Fe2Mn in Fmmm, (001) face, 17.8 Å thick film
functional: PBE
remark: doubtful: it includes the strain energy of another functional's geometry
surface energy σ: 2.83 J/m2

C49 TiSi2 in Cmcm
functional: PBEsol
DOS near EF (about ±0.4 eV): 0.282 states/eV per atom

InScYN3 in C2/m, (100) face, 9.8 Å thick film
functional: PBEsol
surface energy σ: 2.27 J/m2

Al5Ni2PtRu2 in P4/mmm, (110) face, 4.3 Å thick film
functional: r²SCAN
average nearest-neighbor distance ⟨dNN⟩: 2.477 Å
distance between the top and bottom atomic planes of the slab: 2.312 Å
minimum distance between any two atoms: 2.436 Å